Computed values

r2SCAN, with a core hole run on TiN3Cl3 [P-1] finished: average N 1s binding energy (core-hole method) = 398.80 eV, site-to-site spread in N 1s binding energy (max − min) = 4.32 eV